DD-r²SCAN run on monoclinic HfO2 (P21/c), interstitial C, net spin 1 μB at charge +3 and 0 μB at charge +2, in a metastable form at charge +2 (remark: one charge is never the lowest (negative U)) finished: mass-weighted atomic displacement between the relaxed +3 and +2 charge states = 3.29 amu^½ Å, largest atomic displacement between the +3 and +2 charge states = 0.31 Å
r²SCAN with a full core hole run on amorphous In-Ga-Zn-O (In:Ga:Zn = 5:1:6), O atom (of a hydroxyl; neighbours Zn at 2.05 Å (which has 4 O), In at 2.10 Å (6 O), In at 2.54 Å (6 O); H at 0.971 Å; 0.97 Å from the defect) at interstitial H (charge +1; as a hydroxyl; nearest metals Zn at 2.2 Å, Zn at 2.5 Å, In at 2.6 Å, In at 2.7 Å and Ga at 2.9 Å), convolved with a 1 eV broadening function, energies calibrated on the observed peak of ZnO (remark: not checked against measurements; a learned potential made the glass) finished: O K-edge absorption cross section at the 1st of 2 peaks = 1.57 Mb, σ_peak (O K-edge, 2nd of 2 peaks) = 0.96 Mb
harmonic transition-state theory on rev-vdW-DF2 run on the reaction Cu(P(CH3)3)(Cp)* + O* → Cu(cyclo[CCHCHCHCH])(P(CH3)3)* + OH* on Cu(111) (remark: this method missed its lab check on barriers) finished: log10 of the reverse rate constant in s⁻¹ at 300 °C, per site at unit coverages = 2.9
DFT (PBEsol) run on cluster of 6 Cu atoms on Ta(110), putative global minimum, unreacted with the surface (remark: the same calculation in r2SCAN+rVV10 missed its lab check) finished: energy gain per atom on clustering of isolated adatoms (positive if clustering is favourable) = 0.15 eV, E_(N−1) + E_1 − E_N (adsorbed clusters and isolated adatom) = 0.23 eV, formation energy per atom with respect to bulk metal = -0.06 eV, cohesive energy per atom of the adsorbed cluster, including its bonding to the surface, vs. free atoms (positive = bound) = 4.14 eV, energy required to break up into separate 4- and 2-atom clusters on the surface = 0.29 eV, energy required to break up into separate 3- and 3-atom clusters on the surface = 0.27 eV